Computed values

Within EAM (force field), Ni2Fe3 (space group C2/m) (remark: without LO-TO splitting) is found to have a maximum zone-center phonon frequency (no LO-TO splitting) of 300 cm-1. In experiments on BeO (P63mc), the band gap is 10.6 eV. Within DD-r2SCANH, beryllium oxide (space group F-43m) is found to have a theoretical Eg^dir of 11.68 eV. L12 Ni3Cr was studied in HSE12s (remark: doubtful: the cell isn't fully relaxed), where its theoretical energy band gap equals 0.00 eV. GaYO3 (space group R3c) was studied in HSE06 hybrid DFT (remark: doubtful: it includes the strain energy of another functional's geometry), where its enthalpy of mixing ΔH_mix from the R-3c end members Ga2O3 and Y2O3 equals 10.20 meV atom⁻¹. Within r2SCAN+rVV10, niobium diselenide (space group C2/m) is found to have a N(E) within ~0.4 eV of EF of 0.532 states/eV per atom. ZrScF6 (space group Fm-3m) was studied in HSE06 hybrid DFT, where its theoretical energy band gap equals 0.00 eV. γ′-Co3Ti ((110) in-plane biaxial strain of +2.4%) was studied in r2SCAN meta-GGA (remark: doubtful), where its N(E) within ~0.2 eV of EF equals 0.813 states/eV per atom, its average electron speed at the Fermi level equals 2.748 10⁵ m/s, its spin polarization ratio near the Fermi energy equals -92.70 %, its highest spin magnetic moment among all atomic sites equals 1.377 μ_B, its energy difference ΔE with respect to the unstrained lattice equals 15.01 meV atom⁻¹ and its mean in-plane stress (negative in compression) equals 8.356 GPa. VNbC (space group Cmmm) was studied in r2SCAN+SOC (remark: doubtful: it includes the strain energy of another functional's geometry), where its ΔHf equals -0.54 eV per atom. Within r2SCAN meta-GGA, AuAgNa2Se2 (space group P-6m2) (in the unit cell of Na2AgAuTe2) (remark: without LO-TO splitting) is found to have a maximum zone-center phonon frequency (no LO-TO splitting) of 151 cm-1. Within DFT (PBEsol), Hg3In3As2PSe3 (space group Cm) (+1.5% biaxial strain in the (010) plane) (remark: without LO-TO splitting) is found to have a maximum zone-center phonon frequency (no LO-TO splitting) of 305 cm-1. Within rev-vdW-DF2, Ga2Ag2Y (space group I4/mmm) is found to have a N(E) within ~0.2 eV of EF of 0.553 states/eV per atom. Y2TeSe (space group P4mm) (in the unit cell of In2TeSe) was studied in DFT (PBEsol), where its N(E) within ~0.2 eV of EF equals 0.591 states/eV per atom, its average electron speed at the Fermi level equals 5.130 10⁵ m/s, its intraband plasma frequency ωp (isotropic average) equals 4.222 eV, its ωp (basal plane) equals 4.595 eV, its c-axis Drude plasma frequency equals 3.354 eV and its direction-averaged ρλ equals 16.79 10⁻¹⁶ Ω m².